Simulation summary

formula  space group  system  theory  remark  result
tetragonal Ge2 Mg1 Y2  #127  -  r²SCAN  -  plasma frequency 2.62 eV; rms Fermi velocity 4.98 ×10⁵ m/s; resistivity times mean free path 36.6 ×10⁻¹⁶ Ω m²; lowest plasma frequency 2.29 eV; highest plasma frequency 3.18 eV; resistivity times mean free path along best axis 24.9 ×10⁻¹⁶ Ω m²
monoclinic C1 Ga2 Mn2 Sc2  #12  -  r²SCAN  -  nearest neighbours (Mn–C) 1.91 Å; nearest neighbours (Sc–C) 2.32 Å; nearest neighbours (Ga–Ga) 2.46 Å
PbAtF  P4/nmm  -  r2SCAN+rVV10  -  hole mass (in the ab plane) 0.85 m_e; hole mass (along c) 0.72 m_e
tetragonal Ba2 Sr1 Zn2  #127  -  r²SCAN  -  states at the Fermi level 0.69 per eV per atom
Ti2Co2Ir2ZnIn  P-4m2  193Ir Mössbauer spectrum  r²SCAN  -  isomer shift against Ir metal (Ir) 0.76 mm/s
orthorhombic La2 Pd4 Zn3  #64  -  r²SCAN  -  bulk modulus 99 GPa
tetragonal As2 La1 O2 Pu1 Zn2  #99  -  r²SCAN  -  site moments (Pu) 4.35 μB
monoclinic Na1 O5 Pa1 Ti1  #15  -  HSE  -  computed band gap 5.39 eV
monoclinic H4 Na2 O6 Te1  #15  -  r2SCAN+rVV10  -  elastic constant (C11) 84.9 GPa; elastic constant (C12) 32.5 GPa; elastic constant (C13) 12.1 GPa; elastic constant (C22) 87.3 GPa; elastic constant (C23) 9.1 GPa; elastic constant (C33) 120 GPa
hexagonal Hf3 Ni1 Pt2 Zn3  #189  -  r²SCAN  -  interband ε2 (0.5 eV) 90; interband ε2 (0.75 eV) 53; interband ε2 (1 eV) 30; interband ε2 (1.25 eV) 20; interband ε2 (1.5 eV) 17; interband ε2 (2 eV) 27
tetragonal Ca1 O4 Sr1 Ti1  #107  -  r²SCAN  -  volume 13.0 Å³ per atom
monoclinic Bi1 Ca3 P1  #10  -  r2SCAN+rVV10  -  field gradient Vzz (Bi) -17.3 ×10²¹ V/m²; field gradient's asymmetry (Bi) 0.76; quadrupole coupling size (Bi) 177 MHz; highest NQR line (Bi) 28.0 MHz; field gradient Vzz (P) -3.06 ×10²¹ V/m²; field gradient's asymmetry (P) 0.85
monoclinic La3 Mg1 Rh1  #12  -  r²SCAN  -  mean Bader charge (La) 0.84 e; mean Bader charge (Mg) -0.71 e; mean Bader charge (Rh) -1.80 e
rhombohedral Bi2 Ce1 Mn1 O6  #146  -  r2SCAN+U  -  effective density of valence states at 300 K 4.6e+20 per cm³; distance to the next valence band of its spin 0.00 eV; distance to the valence top of the other spin 0.87 eV
tetragonal Ga2 Ir1 Zr2  #127  -  r²SCAN  -  unscreened plasma energy of free electrons 3.13 eV; least unscreened plasma energy over polarisations 2.56 eV; lowest plasmon 16.40 eV; sunlight absorbed by an opaque piece 48 %; daylight through a 10 nm film 22 %; width of hyperbolic range 0.00 eV
cubic Fe1 Ru2 Ta1  #225  -  r²SCAN  -  unscreened plasma energy of free electrons 3.93 eV; lowest plasmon 16.10 eV; sunlight absorbed by an opaque piece 43 %; daylight through a 10 nm film 19 %; mean interband ε2 from 800 to 2500 nm 31
2H-Ce2Ni7  -  -  r²SCAN  -  formation energy -0.32 eV per atom
cubic Ba2 La1 Nb1 O6  #225  -  r²SCAN  -  electron effective mass 0.80 electron masses
trigonal S4 Se2 Ti3  #156  -  r2SCAN+rVV10  -  interband ε2 (3 eV) 5.9; interband ε2 (5 eV) 9.6
triclinic B4 Bi2 Ca1 O10  #2  -  r²SCAN  -  mean Bader charge (Ca) 1.67 e; mean Bader charge (Bi) 2.01 e; mean Bader charge (B) 2.42 e; mean Bader charge (O) -1.54 e
Zr5Mn4Fe  P4/mmm  -  r²SCAN  -  states at the Fermi level per eV per atom of its element (Zr 4d) 0.80; states at the Fermi level per eV per atom of its element (Mn 3d) 0.77; states at the Fermi level per eV per atom of its element (Fe 3d) 0.62
orthorhombic Al4 Mn3 Pd1  #47  -  r²SCAN  -  mean Bader basin volume (Mn) 15.7 Å³; mean Bader basin volume (Pd) 22.9 Å³; mean Bader basin volume (Al) 10.4 Å³
C4N2S2BrCl  Pnma  -  r2SCAN+rVV10  -  computed band gap 1.74 eV
monoclinic F8 Sn3  #14  119Sn Mössbauer spectrum  r2SCAN+rVV10  -  mean isomer shift against CaSnO3 or SnO2 2.47 mm/s
monoclinic Cs2 S3 Te1  #14  -  r2SCAN+rVV10  -  computed least direct gap 2.73 eV; computed band gap with spin-orbit coupling 2.68 eV
SrCa2Au3  Cmmm  -  r²SCAN  -  states at the Fermi level 0.67 per eV per atom
trigonal I1 Ir1 O6 Tl1  #149  -  r2SCAN shifted to the HSE06 gap  -  refractive index at long wavelengths 2.39; electronic permittivity 5.71; refractive index at 589 nm 2.21; birefringence at long wavelengths 0.393; birefringence at 589 nm 0.226; onset of direct absorption at 1 per μm 1.58 eV
orthorhombic Ga2 Ni1 Pd5  #55  -  r²SCAN  -  states at the Fermi level 0.48 per eV per atom
hexagonal BaBr2  -  -  r2SCAN+rVV10  -  bulk over shear modulus 2.30; longitudinal sound speed 3.27 km/s; transverse sound speed 1.72 km/s; mean sound speed 1.92 km/s; Debye temperature 178 K; minimum lattice thermal conductivity 0.36 W/(m K)
monoclinic Mg1 Se8 Ti4  #12  -  r²SCAN  -  field gradient Vzz (Mg) -0.61 ×10²¹ V/m²; field gradient's asymmetry (Mg) 0.13; quadrupole coupling size (Mg) 2.94 MHz; highest NQR line (Mg) 0.881 MHz
orthorhombic B4 Fe2 Ir2 Rh1 Y2  #69  -  r²SCAN  -  magnetic moment 0.00 μB per atom
tetragonal B1 C1 Er1 Ni1  #129  -  r²SCAN  metallic, and in good metals electrons carry most of the heat  bulk over shear modulus 1.78; longitudinal sound speed 5.92 km/s; transverse sound speed 3.35 km/s; mean sound speed 3.73 km/s; Debye temperature 489 K; minimum lattice thermal conductivity 1.4 W/(m K)